Relaxed structures from a DFT study of these cases:
- a Ga vacancy with added 3 H near the interface of SiO2 on the polar faces of GaN
- a Ga vacancy near the interface of SiO2 on the polar faces of GaN

They can include metastable forms and reference structures, such as a clean host or a free molecule. Learned potentials proposed many of the starting structures, and made any amorphous part.

A periodic cell (Ga78H9N75O73Si33), relaxed in r2SCAN:
268
Lattice="11.4786 0 0 -0.4415 11.4701 0 0.483 -0.349 25.1699" pbc="T T T"
N 2.301 8.891 0.425
N 8.463 7.247 0.508
N 4.599 11.159 0.588
N 9.385 4.226 0.693
N 6.254 4.928 0.731
N 3.226 5.778 0.707
N 0.118 6.52 0.709
N 5.417 8.059 0.675
N 1.894 0.509 0.841
N 1.017 3.517 0.843
N 10.715 9.609 0.814
N 7.73 10.398 0.83
N 10.322 1.233 0.897
N 7.203 1.974 0.881
N 4.118 2.774 0.954
Ga 10.26 7.781 1.243
Ga 4.076 9.394 1.2
Ga 3.727 0.934 1.331
Ga 8.018 5.475 1.26
Ga 1.882 7.103 1.251
Ga 7.203 8.594 1.316
Ga 1.032 10.137 1.308
Ga 6.766 0.162 1.362
Ga 8.983 2.476 1.427
Ga 2.77 4.045 1.433
Ga 11.125 4.782 1.358
Ga 5.003 6.248 1.358
Ga 0.57 1.753 1.491
Ga 5.888 3.236 1.515
Ga 9.462 10.935 1.481
N 8.068 5.541 3.248
N 1.905 7.092 3.231
N 10.263 7.826 3.234
N 4.098 9.368 3.204
N 6.764 0.176 3.324
N 3.688 0.948 3.313
N 11.155 4.771 3.317
N 4.997 6.305 3.298
N 7.201 8.585 3.269
N 1.026 10.123 3.27
N 0.593 1.732 3.412
N 8.961 2.486 3.38
N 5.881 3.244 3.428
N 2.778 4.032 3.365
N 9.429 10.897 3.405
Ga 1.924 0.432 3.947
Ga 3.23 5.827 3.945
Ga 0.132 6.572 3.893
Ga 8.521 7.304 3.919
Ga 5.422 8.095 3.905
Ga 2.35 8.86 3.902
Ga 10.748 9.589 3.937
Ga 7.644 10.371 3.946
Ga 4.555 11.137 3.928
Ga 10.299 1.222 4.012
Ga 7.201 1.953 4.003
Ga 4.099 2.735 3.992
Ga 1.013 3.527 3.995
Ga 9.383 4.287 3.959
Ga 6.323 5.051 3.981
N 1.914 0.437 5.904
N 7.192 1.967 5.942
N 4.103 2.753 5.942
N 1.019 3.517 5.931
N 9.386 4.289 5.913
N 6.32 5.061 5.923
N 3.25 5.83 5.886
N 0.143 6.573 5.868
N 8.53 7.318 5.884
N 5.439 8.108 5.878
N 2.349 8.87 5.861
N 10.754 9.607 5.897
N 7.65 10.381 5.902
N 4.562 11.154 5.892
N 10.305 1.216 5.96
Ga 3.674 0.956 6.532
Ga 8.957 2.497 6.54
Ga 2.784 4.063 6.546
Ga 11.161 4.788 6.521
Ga 1.921 7.082 6.508
Ga 10.291 7.833 6.529
Ga 7.209 8.597 6.5
Ga 4.111 9.372 6.486
Ga 1.032 10.133 6.538
Ga 9.422 10.879 6.529
Ga 6.77 0.18 6.553
Ga 0.611 1.724 6.554
Ga 5.883 3.279 6.563
Ga 8.066 5.553 6.589
Ga 5.006 6.334 6.633
N 1.934 7.082 8.448
N 6.786 0.177 8.516
N 3.678 0.955 8.487
N 0.628 1.713 8.524
N 8.949 2.483 8.474
N 5.889 3.277 8.514
N 2.764 4.075 8.481
N 11.155 4.771 8.466
N 5.023 6.356 8.545
N 10.294 7.843 8.499
N 7.306 8.612 8.471
N 4.041 9.428 8.456
N 1.032 10.149 8.515
N 9.429 10.871 8.484
N 8.061 5.541 8.56
H 6.402 8.215 8.738
H 4.65 8.643 8.705
Ga 10.29 1.216 9.039
Ga 0.182 6.552 9.035
Ga 7.189 1.992 9.145
Ga 4.088 2.792 9.051
Ga 1.026 3.538 9.118
Ga 9.396 4.249 9.137
Ga 2.304 8.833 9.136
Ga 10.761 9.627 9.144
Ga 4.574 11.191 9.116
Ga 1.952 0.438 9.181
Ga 6.251 5.088 9.239
Ga 3.306 5.856 9.181
Ga 8.547 7.295 9.18
Ga 7.681 10.393 9.181
H 5.536 7.823 10.496
N 10.299 1.218 10.947
N 4.034 2.8 10.937
N 0.199 6.562 10.94
N 7.166 1.966 11.105
N 0.974 3.513 11.105
N 9.391 4.213 11.065
N 3.254 5.817 11.121
N 2.392 8.837 11.079
N 10.826 9.588 11.148
N 7.752 10.383 11.122
N 4.56 11.178 11.08
N 8.53 7.31 11.187
N 1.98 0.445 11.278
N 6.25 4.998 11.295
Ga 0.556 1.699 11.481
Ga 10.354 7.771 11.473
N 5.5 8.058 11.498
Ga 4.131 9.392 11.501
Ga 6.817 0.175 11.733
Ga 3.798 1.094 11.744
Ga 8.961 2.438 11.726
Ga 5.766 3.15 11.721
Ga 11.138 4.83 11.655
Ga 9.537 10.933 11.72
Ga 2.759 4.044 11.771
Ga 8.072 5.461 11.788
Ga 1.911 7.035 11.82
Ga 1.103 10.08 11.908
Ga 7.329 8.659 11.975
Ga 4.909 6.22 12.091
O 4.893 2.019 13.194
O 10.72 -0.025 13.332
H 2.727 3.936 13.293
O 10.979 5.534 13.319
H 1.74 6.975 13.326
O 6.087 11.145 13.42
O 8.925 1.911 13.458
O 8.334 5.262 13.545
O 1.419 9.672 13.633
O 7.481 8.934 13.759
O 4.767 6.281 13.901
Si 9.725 0.804 14.335
Si 9.737 5.383 14.325
Si 6.975 10.306 14.478
Si 4.936 2.382 14.809
O 6.079 3.549 14.896
Si 2.309 9.436 14.945
O 3.427 10.625 14.949
O 3.137 8.041 14.976
O 8.251 11.192 14.973
O 9.94 4.087 15.249
Si 3.873 6.615 15.208
O 3.474 2.891 15.284
O 9.697 6.705 15.287
O 2.733 5.448 15.39
O 10.594 1.539 15.489
O 5.368 1.132 15.727
O 5.937 10.116 15.721
O 0.92 3.43 15.758
Si 2.442 3.955 15.954
O 7.399 5.723 16.034
Si 4.618 11.025 15.981
Si 10.849 3.041 16.053
Si 6.79 4.209 16.205
O 1.43 9.519 16.282
Si 8.562 6.822 16.426
O 4.739 6.715 16.613
O 8.18 8.396 16.64
O 7.856 3.157 16.806
O 10.416 9.848 16.888
O 5.605 4.362 17.307
O 2.662 3.985 17.533
Si 0.42 9.572 17.514
Si 8.94 9.554 17.501
O 4.096 10.781 17.489
O 10.335 3.095 17.609
O 7.983 10.842 17.728
Si 5.256 5.836 17.9
O 9.122 6.358 17.877
Si 8.783 3.055 18.141
O 0.477 8.163 18.333
O 0.863 10.789 18.512
O 6.602 6.322 18.714
O 8.483 1.689 18.934
Si 2.708 4.785 18.919
Si 4.759 -0.203 19.018
Si 7.901 0.191 19.042
O 4.058 5.69 18.974
O 9.298 9.083 19.018
O 1.426 5.758 19.091
Si 8.143 5.873 19.079
O 6.31 0.192 19.164
O 8.362 4.264 19.151
O 3.905 1.155 19.267
Si 0.971 7.235 19.569
O 2.74 3.603 20.001
O 3.891 10.04 20.007
Si 1.102 -0.211 20.06
O 2.273 7.925 20.238
Si 3.049 2.057 20.316
O 1.604 1.295 20.378
Si 9.361 10.017 20.35
O 8.025 10.918 20.379
O 10.575 11.083 20.406
O 8.606 6.548 20.469
O 11.239 7.034 20.65
Si 2.777 9.299 20.929
O 1.498 10.284 21.036
Si 9.782 7.296 21.294
O 9.518 8.885 21.476
O 3.946 2.194 21.654
O 5.346 0.056 22.318
O 3.213 8.918 22.453
Si 4.838 1.498 22.788
O 9.673 6.735 22.838
O 5.736 8.986 23.384
O 6.059 2.263 23.544
O 4.917 4.485 23.501
O 11.082 4.594 23.534
O 2.329 5.089 23.548
O 1.088 7.689 23.523
O 9.776 2.249 23.616
O 8.369 4.432 23.623
O 6.985 6.59 23.648
O 1.131 1.229 23.723
O 7.798 -0.221 23.789
O 4.292 6.934 23.79
Si 2.271 8.73 23.776
O 8.337 8.662 23.815
Ga 5.611 10.726 23.758
O 9.925 10.682 23.808
O 3.712 1.068 23.948
Ga 6.608 4.029 23.949
Ga 0.755 5.928 23.915
Si 8.539 7.076 23.938
O 1.654 10.242 23.862
Si 9.797 3.79 24.037
Ga 10.867 0.923 24.09
Si 3.782 5.413 24.079
Si 5.746 7.589 24.073
Si 8.459 10.198 24.227
Si 2.321 0.319 24.252
H 7.661 1.599 25.024
H 1.508 3.118 24.989
H 11.142 9.377 24.967
H 4.677 2.456 25.109

A periodic cell (Ga78H9N75O73Si33), relaxed in r2SCAN:
268
Lattice="11.4786 0 0 -0.4415 11.4701 0 0.483 -0.349 25.1699" pbc="T T T"
N 2.285 8.902 0.409
N 8.464 7.252 0.49
N 4.596 11.182 0.558
N 9.376 4.239 0.692
N 6.245 4.941 0.732
N 3.22 5.794 0.707
N 0.112 6.532 0.707
N 5.413 8.075 0.663
N 1.885 0.517 0.831
N 1.008 3.53 0.84
N 10.704 9.616 0.807
N 7.728 10.422 0.799
N 10.314 1.245 0.884
N 7.195 1.988 0.872
N 4.108 2.791 0.945
Ga 1.872 7.115 1.248
Ga 10.253 7.789 1.244
Ga 4.058 9.421 1.153
Ga 6.76 0.172 1.344
Ga 3.718 0.949 1.312
Ga 8.01 5.489 1.258
Ga 7.219 8.615 1.268
Ga 1.019 10.148 1.303
Ga 8.976 2.486 1.418
Ga 2.759 4.058 1.429
Ga 11.115 4.795 1.356
Ga 4.996 6.264 1.35
Ga 0.561 1.762 1.482
Ga 5.878 3.246 1.51
Ga 9.455 10.947 1.47
N 4.064 9.411 3.148
N 1.897 7.096 3.235
N 10.251 7.828 3.234
N 7.225 8.61 3.212
N 6.754 0.181 3.305
N 3.671 0.965 3.298
N 11.139 4.78 3.315
N 8.049 5.552 3.252
N 4.991 6.345 3.306
N 1.013 10.127 3.264
N 0.583 1.738 3.401
N 8.952 2.496 3.37
N 5.867 3.255 3.425
N 2.766 4.045 3.365
N 9.424 10.906 3.392
Ga 5.433 8.185 3.756
Ga 1.911 0.436 3.94
Ga 3.224 5.837 3.938
Ga 0.117 6.578 3.901
Ga 8.503 7.318 3.927
Ga 2.34 8.868 3.892
Ga 10.734 9.593 3.938
Ga 7.644 10.381 3.945
Ga 4.542 11.163 3.913
Ga 10.288 1.228 4.006
Ga 7.194 1.956 3.987
Ga 4.083 2.742 3.988
Ga 0.993 3.532 3.984
Ga 9.366 4.296 3.961
Ga 6.305 5.064 3.972
N 5.481 8.345 5.728
H 5.196 7.379 5.832
N 1.899 0.426 5.896
N 10.287 1.212 5.947
N 7.197 1.943 5.923
N 4.082 2.75 5.942
N 0.971 3.498 5.918
N 9.359 4.293 5.914
N 6.304 5.013 5.926
N 3.214 5.79 5.894
N 0.131 6.569 5.874
N 8.495 7.314 5.886
N 2.342 8.856 5.856
N 10.738 9.597 5.895
N 7.647 10.384 5.887
N 4.547 11.183 5.876
Ga 3.65 0.952 6.539
Ga 8.951 2.494 6.543
Ga 11.133 4.785 6.531
Ga 1.901 7.076 6.531
Ga 10.262 7.826 6.55
Ga 4.069 9.43 6.493
Ga 1.013 10.12 6.542
Ga 9.407 10.876 6.537
Ga 6.772 0.163 6.558
Ga 0.583 1.699 6.555
Ga 5.89 3.189 6.572
Ga 2.705 3.995 6.558
Ga 8.046 5.558 6.614
Ga 7.234 8.624 6.622
Ga 4.865 5.829 6.851
N 4.069 9.41 8.447
N 6.785 0.172 8.512
N 3.664 0.94 8.489
N 0.615 1.688 8.513
N 8.938 2.484 8.47
N 5.879 3.239 8.519
N 2.72 4.03 8.49
N 11.141 4.755 8.471
N 1.915 7.054 8.464
N 10.267 7.823 8.513
N 7.217 8.625 8.503
N 1.046 10.12 8.512
N 9.436 10.879 8.48
N 8.031 5.535 8.572
N 4.947 6.196 8.62
H 4.82 8.737 8.654
Ga 10.274 1.208 9.036
Ga 4.072 2.769 9.067
Ga 0.986 3.497 9.139
Ga 9.376 4.253 9.142
Ga 0.145 6.542 9.051
Ga 2.332 8.803 9.138
Ga 10.751 9.615 9.127
Ga 4.579 11.183 9.111
Ga 1.937 0.418 9.187
Ga 7.191 1.963 9.155
Ga 8.418 7.351 9.165
Ga 7.667 10.324 9.164
Ga 6.27 5.029 9.307
Ga 3.214 5.798 9.255
H 5.619 7.883 10.454
N 10.278 1.218 10.935
N 4.026 2.788 10.951
N 0.173 6.545 10.961
N 7.159 1.955 11.111
N 0.954 3.474 11.116
N 9.377 4.209 11.065
N 2.388 8.813 11.079
N 10.822 9.587 11.138
N 7.755 10.377 11.126
N 4.557 11.161 11.081
N 3.21 5.786 11.176
N 8.504 7.303 11.193
N 1.97 0.429 11.273
N 6.249 4.973 11.327
Ga 10.319 7.776 11.424
Ga 0.526 1.659 11.531
N 5.503 8.041 11.468
Ga 4.133 9.366 11.48
Ga 6.821 0.157 11.727
Ga 3.79 1.072 11.742
Ga 8.952 2.435 11.726
Ga 5.758 3.126 11.75
Ga 11.127 4.802 11.665
Ga 9.532 10.934 11.704
Ga 2.729 4.003 11.806
Ga 8.076 5.463 11.804
Ga 1.875 7.027 11.855
Ga 1.101 10.064 11.899
Ga 7.319 8.656 11.974
Ga 4.903 6.221 12.072
O 4.893 2.017 13.205
O 10.782 0.048 13.287
H 2.68 3.86 13.322
O 11.05 5.398 13.368
H 1.687 7.01 13.358
O 6.117 11.188 13.435
O 8.956 1.942 13.47
O 8.381 5.242 13.55
O 1.444 9.699 13.63
O 7.461 8.934 13.761
O 4.773 6.282 13.884
Si 9.766 0.825 14.321
Si 9.779 5.348 14.341
Si 7 10.322 14.472
Si 4.948 2.389 14.818
O 6.098 3.552 14.895
Si 2.337 9.449 14.936
O 3.463 10.629 14.945
O 8.315 11.175 14.933
O 3.157 8.05 14.959
Si 3.887 6.62 15.194
O 3.489 2.901 15.293
O 9.929 4.088 15.324
O 9.734 6.698 15.27
O 2.742 5.458 15.381
O 10.624 1.54 15.495
O 5.38 1.147 15.745
O 5.979 10.15 15.734
O 0.931 3.439 15.782
Si 2.454 3.968 15.954
O 7.427 5.723 16.027
Si 4.643 11.037 15.985
Si 10.866 3.036 16.083
Si 6.814 4.211 16.204
O 1.46 9.527 16.276
Si 8.598 6.821 16.409
O 4.755 6.722 16.599
O 8.217 8.397 16.624
O 7.864 3.15 16.819
O 10.444 9.858 16.879
O 5.625 4.373 17.302
O 2.692 4.004 17.53
Si 0.447 9.583 17.504
Si 8.967 9.558 17.487
O 4.106 10.783 17.487
O 10.351 3.065 17.64
O 8.013 10.85 17.72
Si 5.277 5.849 17.888
O 9.149 6.358 17.865
Si 8.793 3.051 18.153
O 0.5 8.176 18.328
O 0.886 10.802 18.501
O 6.624 6.338 18.697
Si 2.734 4.803 18.914
Si 4.772 -0.202 19.015
Si 7.917 0.187 19.038
O 8.481 1.692 18.953
O 4.083 5.71 18.969
O 9.322 9.085 19.006
O 1.448 5.771 19.084
Si 8.162 5.881 19.064
O 6.326 0.18 19.155
O 8.377 4.272 19.151
O 3.926 1.161 19.273
Si 0.987 7.244 19.563
Si 1.115 -0.195 20.046
O 2.762 3.619 19.994
O 3.902 10.044 20.007
O 2.282 7.935 20.244
Si 3.061 2.071 20.308
Si 9.381 10.02 20.337
O 1.614 1.313 20.362
O 8.038 10.909 20.372
O 10.588 11.095 20.389
O 8.618 6.561 20.455
O 11.253 7.034 20.64
Si 2.784 9.313 20.927
O 1.509 10.304 21.028
Si 9.796 7.303 21.279
O 9.543 8.893 21.467
O 3.941 2.213 21.657
O 5.344 0.073 22.299
O 3.209 8.936 22.458
Si 4.833 1.51 22.783
O 9.678 6.738 22.823
O 5.737 8.997 23.374
O 6.054 2.271 23.544
O 4.908 4.489 23.507
O 11.078 4.601 23.535
O 2.322 5.104 23.55
O 1.071 7.701 23.51
O 9.764 2.262 23.614
O 8.362 4.447 23.623
O 6.984 6.601 23.635
O 1.127 1.252 23.717
Ga 5.616 10.741 23.733
O 7.803 -0.21 23.751
O 4.293 6.942 23.78
Si 2.25 8.746 23.766
O 8.345 8.67 23.801
O 9.931 10.696 23.785
O 3.709 1.069 23.941
Ga 6.603 4.039 23.945
Ga 0.745 5.941 23.91
Si 8.542 7.081 23.918
O 1.629 10.255 23.852
Si 9.79 3.802 24.036
Ga 10.862 0.938 24.078
Si 3.776 5.426 24.077
Si 5.745 7.599 24.059
Si 2.311 0.33 24.241
Si 8.463 10.213 24.197
H 7.651 1.617 25.015
H 1.499 3.133 24.986
H 11.133 9.38 24.96
H 4.667 2.478 25.1

A periodic cell (Ga78H9N75O73Si33), relaxed in r2SCAN:
268
Lattice="11.4786 0 0 -0.4415 11.4701 0 0.483 -0.349 25.1699" pbc="T T T"
N 2.287 8.873 0.429
N 8.455 7.225 0.497
N 4.585 11.14 0.584
N 9.372 4.206 0.691
N 6.242 4.904 0.729
N 3.209 5.76 0.706
N 0.11 6.504 0.708
N 5.403 8.038 0.672
N 1.881 0.486 0.846
N 1.003 3.496 0.839
N 10.702 9.589 0.818
N 7.715 10.385 0.82
N 10.308 1.212 0.892
N 7.186 1.948 0.878
N 4.096 2.75 0.955
Ga 10.249 7.76 1.242
Ga 4.057 9.379 1.191
Ga 3.712 0.909 1.343
Ga 8.005 5.456 1.253
Ga 4.986 6.221 1.345
Ga 1.869 7.088 1.263
Ga 7.2 8.579 1.283
Ga 1.019 10.116 1.32
Ga 6.746 0.138 1.368
Ga 8.966 2.452 1.417
Ga 2.752 4.024 1.432
Ga 11.115 4.765 1.35
Ga 0.555 1.732 1.49
Ga 5.869 3.208 1.505
Ga 9.446 10.915 1.479
N 8.048 5.521 3.246
N 10.245 7.802 3.231
N 7.199 8.573 3.239
N 4.077 9.351 3.197
N 6.733 0.148 3.329
N 3.671 0.919 3.326
N 11.142 4.753 3.309
N 4.976 6.287 3.29
N 1.889 7.078 3.251
N 1.011 10.096 3.283
N 0.572 1.71 3.409
N 8.938 2.46 3.368
N 5.856 3.217 3.418
N 2.759 4.009 3.365
N 9.406 10.872 3.402
Ga 5.433 8.094 3.8
Ga 9.373 4.258 3.937
Ga 3.207 5.798 3.95
Ga 0.109 6.551 3.903
Ga 8.501 7.293 3.908
Ga 2.341 8.848 3.941
Ga 10.726 9.566 3.942
Ga 1.901 0.41 3.955
Ga 10.277 1.197 4.008
Ga 7.178 1.928 3.995
Ga 4.076 2.71 3.998
Ga 0.992 3.504 3.994
Ga 6.296 5.021 3.954
Ga 7.621 10.351 3.95
Ga 4.529 11.105 3.967
H 4.316 7.747 5.593
N 5.271 8.045 5.839
N 1.88 0.413 5.902
N 7.167 1.94 5.93
N 4.072 2.739 5.948
N 0.989 3.49 5.926
N 9.373 4.259 5.889
N 6.293 5 5.902
N 3.228 5.807 5.899
N 0.1 6.55 5.88
N 8.462 7.31 5.867
N 2.356 8.855 5.913
N 10.715 9.578 5.895
N 7.587 10.335 5.894
N 4.527 11.133 5.93
N 10.267 1.183 5.95
Ga 8.929 2.471 6.527
Ga 11.143 4.753 6.536
Ga 8.03 5.518 6.478
Ga 1.879 7.061 6.531
Ga 9.376 10.847 6.538
Ga 6.739 0.162 6.57
Ga 3.628 0.946 6.554
Ga 0.576 1.694 6.559
Ga 5.857 3.223 6.57
Ga 2.739 4.032 6.571
Ga 10.246 7.817 6.553
Ga 0.992 10.113 6.557
Ga 4.996 6.169 6.718
Ga 7.23 8.593 6.652
Ga 4.064 9.443 6.764
H 9.206 5.915 8.252
N 6.744 0.188 8.514
N 3.611 0.996 8.493
N 0.585 1.69 8.508
N 8.909 2.446 8.453
N 5.877 3.243 8.524
N 2.7 4.053 8.505
N 11.131 4.728 8.488
N 8.245 5.589 8.454
N 1.884 7.055 8.454
N 10.237 7.807 8.527
N 7.192 8.643 8.502
N 0.95 10.145 8.513
N 9.383 10.86 8.478
N 4.972 6.197 8.569
N 3.982 9.468 8.648
Ga 10.263 1.18 9.019
Ga 4.032 2.783 9.076
Ga 0.143 6.527 9.067
Ga 2.253 8.833 9.114
Ga 10.702 9.612 9.146
Ga 4.518 11.222 9.111
Ga 1.898 0.423 9.207
Ga 7.167 1.954 9.166
Ga 0.987 3.469 9.18
Ga 9.418 4.118 9.191
Ga 3.224 5.835 9.209
Ga 7.607 10.354 9.165
Ga 8.373 7.454 9.251
Ga 6.074 4.968 9.368
H 5.679 7.793 10.339
N 10.226 1.217 10.899
N 4.006 2.781 10.963
N 0.155 6.525 10.968
N 7.136 1.959 11.115
N 9.356 4.2 11.082
N 3.2 5.78 11.143
N 2.33 8.789 11.053
Ga 4.142 9.305 11.081
N 7.729 10.377 11.129
N 4.543 11.172 11.088
N 0.918 3.418 11.167
N 8.488 7.304 11.214
N 10.796 9.581 11.181
N 1.937 0.417 11.271
N 6.23 4.96 11.323
N 5.513 8.003 11.338
Ga 10.32 7.761 11.462
Ga 6.779 0.154 11.722
Ga 3.755 1.047 11.733
Ga 0.445 1.58 11.684
Ga 8.92 2.42 11.726
Ga 11.124 4.783 11.683
Ga 9.518 10.948 11.68
Ga 5.728 3.102 11.783
Ga 2.705 3.999 11.806
Ga 8.054 5.457 11.805
Ga 1.875 7.029 11.84
Ga 1.128 10.051 11.911
Ga 4.874 6.251 12.046
Ga 7.262 8.661 11.961
O 10.953 0.295 13.186
O 4.879 2.045 13.227
H 2.687 3.915 13.328
H 1.686 6.998 13.345
O 11.007 5.446 13.358
O 6.685 -0.093 13.479
O 9.011 2.022 13.489
O 8.347 5.262 13.554
O 7.39 8.972 13.738
O 1.445 9.749 13.661
O 4.794 6.307 13.86
Si 9.862 0.911 14.294
Si 9.746 5.381 14.341
Si 7.07 10.4 14.447
Si 4.944 2.425 14.835
O 8.505 11.132 14.801
O 6.095 3.589 14.907
O 3.179 8.072 14.938
Si 2.38 9.481 14.934
O 3.529 10.64 14.951
Si 3.915 6.654 15.175
O 3.483 2.935 15.306
O 9.92 4.131 15.333
O 9.714 6.739 15.258
O 2.771 5.496 15.381
O 10.66 1.595 15.519
O 6.085 10.267 15.742
O 5.374 1.199 15.781
O 0.932 3.518 15.787
Si 2.464 4.017 15.961
O 7.433 5.754 16.04
Si 4.698 11.075 15.991
Si 10.876 3.101 16.099
Si 6.816 4.242 16.215
O 1.525 9.551 16.294
Si 8.6 6.857 16.418
O 4.788 6.76 16.578
O 8.24 8.437 16.64
O 7.867 3.18 16.828
O 10.497 9.857 16.877
O 5.632 4.41 17.317
O 2.693 4.048 17.538
Si 0.498 9.583 17.51
Si 9.02 9.586 17.495
O 4.168 10.778 17.491
O 10.358 3.124 17.652
O 8.092 10.9 17.716
Si 5.291 5.897 17.88
O 9.162 6.388 17.869
Si 8.798 3.093 18.162
O 0.537 8.168 18.323
O 0.922 10.794 18.523
O 6.636 6.388 18.692
Si 2.766 4.832 18.928
Si 4.824 -0.21 19.021
Si 7.966 0.215 19.037
O 8.503 1.731 18.962
O 4.092 5.773 18.956
O 9.371 9.116 19.016
O 1.47 5.776 19.145
Si 8.167 5.92 19.066
O 6.377 0.179 19.157
O 8.371 4.31 19.158
O 3.972 1.149 19.284
Si 1.003 7.26 19.584
O 2.857 3.636 19.991
O 3.958 10.031 20.012
Si 1.163 -0.169 20.056
O 1.638 1.355 20.324
Si 3.105 2.079 20.3
O 2.28 7.975 20.269
Si 9.424 10.043 20.353
O 8.091 10.946 20.374
O 10.644 11.101 20.426
O 8.62 6.596 20.458
O 11.257 7.059 20.648
Si 2.825 9.338 20.947
O 1.592 10.379 21.056
Si 9.801 7.321 21.292
O 9.553 8.911 21.485
O 3.952 2.192 21.671
O 5.347 0.042 22.314
O 3.229 8.939 22.479
Si 4.834 1.478 22.796
O 9.677 6.734 22.827
O 5.738 8.967 23.386
O 4.91 4.468 23.507
O 11.071 4.583 23.536
O 2.32 5.064 23.544
O 1.095 7.667 23.51
O 6.05 2.24 23.562
O 9.768 2.234 23.612
O 8.361 4.421 23.62
O 6.978 6.573 23.642
O 1.125 1.215 23.727
O 7.789 -0.236 23.777
O 4.282 6.916 23.786
O 8.333 8.646 23.812
Si 2.264 8.719 23.779
Ga 5.603 10.707 23.756
O 9.918 10.667 23.805
O 3.705 1.032 23.948
Ga 6.601 4.009 23.947
Ga 0.751 5.912 23.912
Si 8.535 7.058 23.923
O 1.619 10.218 23.874
Si 9.788 3.775 24.034
Ga 10.859 0.907 24.086
Si 3.769 5.394 24.077
Si 5.737 7.568 24.067
Si 8.45 10.185 24.216
Si 2.309 0.295 24.254
H 7.64 1.566 25.021
H 1.497 3.094 24.985
H 11.136 9.361 24.971
H 4.649 2.426 25.109
